crystal & space group & functional & remark & ΔH_mix relative to NbV3O8 (P2/m) and NbTa3O8 (P2/m) [meV atom⁻¹] \\
\hline
NbTaV2O8 & #6 & PBE & doubtful: the cell and its end members may not have kept one structure & -65.73 \\